First-principles data

Calculations on missing O atom with 2 H atoms added, near the boundary of amorphous SiO2 on amorphous InGaZnO4 (d_int = 6.4 Å (in a-InGaZnO4, from interface #1)) with TASK (remark: one site in one model; one charge is only metastable; the passivant doesn't stay bonded at the defect; includes a wider rearrangement of the stack; an unsure charge correction; its depth differs with its charge; the same calculation in HSE06 missed its lab check) yield a Fermi level above the amorphous InGaZnO4 VBM at which charge states +4 and +3 have equal formation energy of 3.53 eV.

With TASK, we obtain for an O vacancy with added N near the interface of amorphous Al2O3 on amorphous InGaZnO4 (1.6 Å into the amorphous InGaZnO4 from interface 2) (remark: one site in one model; a metastable level in HSE06; the glass itself may hold the carrier; the same calculation in HSE06 missed its lab check) a Fermi level above the amorphous InGaZnO4 VBM at which charge states +1 and 0 have equal formation energy of 0.42 eV and a Fermi level above the amorphous InGaZnO4 VBM at which charge states 0 and -1 have equal formation energy of 0.81 eV.